DFT results

non-crystalline In-Ga oxide of metal composition In:Ga = 2:1, In atom (bonded to 5 O at 2.09 to 2.52 Å), defect-free, quenched sample 2; LAK on r2SCAN geometries (remark: such values missed their lab check, which had only other elements; a learned potential made the glass); ¹¹⁵In nuclear quadrupole coupling constant (C_Q) -216 MHz
amorphous Si3N4 with 4.3 F and 4.3 NH per nm², reaction RuO4 → RuO3* + O* (with further changes of bonds, opening one of the surface's Si-N bonds), 1.16 nm² cell, gas at 10 Pa; transition-state theory on HSE06-D3(BJ)//r2SCAN+rVV10 (remark: r2SCAN+rVV10 missed its lab check on sticking probabilities; a higher saddle may lie on the way; an unconfirmed saddle; an upper limit; its edge-sharing tetrahedra may be unusually reactive; one patch of a glass that a learned potential made; the slab has a lower form; with estimated vibrations); Arrhenius activation energy for reaction from the adsorbed state (250 °C) 1.21 eV; log10 k_fwd (k_fwd in s⁻¹, adsorbed reactant) at 250 °C -0.5; log10 of the backward rate constant (s⁻¹) at 250 °C -14.1; log10 of the reactive sticking probability at 250 °C -10.7